DFT results

At the r2SCAN ΔSCF level, an yttrium–carbon defect pair (Y_Zr–C_O) in monoclinic ZrO2 (charge +3, on the O site with 3 Zr at 2.05 to 2.16 Å, atom: Y with 6 O at 2.12 to 2.30 Å, part of the defect) (remark: such values missed their lab check, which had only other elements) shows a core-level Y 3d binding-energy shift (relative to Y on Zr's site at charge -1) of 1.14 eV, an initial-state part of the Y 3d shift (relative to Y on Zr's site at charge -1) of 1.15 eV and a final-state (screening) part of the Y 3d shift (relative to Y on Zr's site at charge -1) of -0.01 eV.

At the HSE06 ΔSCF on r2SCAN geometries level, an yttrium–yttrium defect pair (Y_Ge–Y_Ge) in quartz-type GeO2 (charge 0, atom: Y with 7 O at 2.10 to 3.02 Å, part of the defect) (remark: such values missed their lab check, which had only other elements) shows a core-level Y 3d binding-energy shift (relative to Y on Ge's site at charge -1) of 2.07 eV.